Calculated properties

- amorphous In-Zn mixed oxide with a molar In-to-Zn ratio of 1:2, O atom (bonded to 1 In and 3 Zn at 2.01 to 2.21 Å), quenched, defect-free, sample ID 4: LAK on r²SCAN geometries (remark: such values missed their lab check; a learned potential made the glass; the sign means little, as η is near 1) quadrupole coupling C_Q of ¹⁷O 2.66 MHz
- LiNbO3-type lithium metatantalate, cobalt-on-tantalum substitution: r²SCAN (remark: this charge state isn't settled) distance from the Co atom to its nearest neighbour, O (charge +6) 1.62 Å, displacement of the Co atom from the lattice site (charge +6) 0.51 Å, distance from the Co atom to its nearest neighbour, O (charge +3) 1.71 Å, displacement of the Co atom from the lattice site (charge +3) 0.61 Å
- hydroxyl-terminated hexagonal La<sub>2</sub>O<sub>3</sub>(0001) with a surface OH density of 10.0 nm⁻², surface O atom (bonded to O and 3 La; 2.7 Å below the adsorbate-free surface's top heavy atom) beside reacted F2 (split into 2 × F (on La)), 0.83 nm⁻² coverage: r²SCAN ΔSCF on r²SCAN+rVV10 geometries (remark: its lab check passed, but had no case like this; one of several forms of this termination; the surface is metastable, as it has a lower form; other products may be lower; a little less sure, as it converged slowly) core-level O 1s binding energy (from the vacuum level of the adsorbate-free surface, calibrated to one measured line) 535.01 eV
- non-crystalline Ga<sub>2</sub>O<sub>3</sub>, H atom (neighbours Ga at 1.63 Å (which has 5 O), Ga at 1.65 Å (4 O); nearest O at 2.40 and 2.43 Å) at an O vacancy holding one H (charge 0; as H on metal; the missing O was bonded to 3 Ga; nearest metals Ga at 1.5 Å, Ga at 2.0 Å, Ga at 3.0 Å, Ga at 3.2 Å and Ga at 3.3 Å): r²SCAN (remark: a learned potential made the glass; this form is never the stable one in HSE06) net s spin on the atom (in its PAW sphere) 0.001 electrons
- zincblende gallium(III) arsenide, defect pair of a zinc-on-gallium substitution and an arsenic vacancy, N↑ − N↓ equivalent to 0 μB at q = 0 and 1 μB at q = -1, higher-lying local minimum at q = 0: r²SCAN (remark: one charge is never the lowest (negative U); such values missed their lab check) relaxation energy (charge 0, from the geometry of charge -1) 0.35 eV, Huang Rhys factor (charge 0, from the geometry of charge -1) 30, effective phonon energy (charge 0, along the 0/-1 configuration coordinate) 11 meV, relaxation energy (charge -1, from the geometry of charge 0) 0.47 eV, Huang Rhys factor (charge -1, from the geometry of charge 0) 39, effective phonon energy (charge -1, along the 0/-1 configuration coordinate) 12 meV
- Sn_Al at the Σ3 (112)[1-10] STGB in CsCl-type IrAl, solute at its minimum-energy site, area per solute 0.88 nm²: r²SCAN shortest Sn-Ir distance from the solute 2.65 Å, shortest Sn-Al distance from the solute 3.08 Å, Bader charge of the Sn solute 1.00 e, Voronoi volume of the Sn solute 15.2 Å³
- reaction 2 Ru(Me-amd)2(CO)2(g) + 3 SiH4(g) → Ru2Si3(s) + 4 CH3NCCH2(g) + 4 HCN(g) + 4 CO(g) + 12 H2(g), Me-amd: N,N'-dimethylacetamidinate: rev-vdW-DF2 (remark: this method missed its lab check, putting depositions too far uphill) electronic reaction energy 14.38 eV, reaction free energy with each gas at 1 bar (200 °C) -0.49 eV, reaction free energy with each gas at 1 bar (300 °C) -3.09 eV, reaction free energy with each gas at 1 bar (400 °C) -5.72 eV
- hafnium zirconate in Pc, #7, defect pair of a gallium-on-hafnium substitution and a silicon-on-hafnium substitution, polar orthorhombic phase, Hf and Zr in alternate (001) planes, charge 0, spin 1/2, about C1 symmetry, nucleus: Zr with 7 O at 2.01 to 2.39 Å, 2.39 Å from the atom with the most spin: DD-PBE0 on HSE06 geometries (remark: a lower, rearranged state exists; the isotropic part lacks core polarization) axial ⁹¹Zr hyperfine coupling b (A∥ = a + 2b) -0.36 MHz
- CHCCH* dissociation into CHC* and CH* on Ir(100): rev-vdW-DF2 (remark: not checked against measurements) reaction energy (each species adsorbed separately) -0.79 eV
- initially adsorbate-free anatase TiO<sub>2</sub>(001) with 5.5 O per nm² swapped for S, reaction O(surface) + H2S(g) → S(surface) + H2O(g), lateral cell area of 1.28 nm²: HSE06//r²SCAN+rVV10 (remark: not checked against measurements; the starting surface has a lower form) mean reaction energy (from 3.1 per nm² up to this coverage) 0.09 eV
- ligand-exchange pathway from WHCl<sub>4</sub> + BH<sub>3</sub> to WH<sub>2</sub>Cl<sub>3</sub> + BH<sub>2</sub>Cl in the gas phase: ωB97X-D3(BJ) (remark: a structure keeps a stray imaginary mode) W-H distance (new bond in the first product) 1.67 Å, W-H Mayer bond order (new bond in the first product) 0.92, Hirshfeld charge on the W in the first product 0.44 e
- α-PbO2-type TiO2 with 4 Sb for Ti and 1 Ti vacancy in 12 formula units, space group P1, fully optimized lattice, most stable atomic arrangement found: r²SCAN+rVV10 (remark: not checked against measurements; the α-PbO2-type cell's phonons weren't tested) shortest lattice constant 4.590 Å, middle lattice constant 4.956 Å, longest lattice constant 5.590 Å, volume per formula unit 31.79 Å³, largest displacement from an ideal site 0.22 Å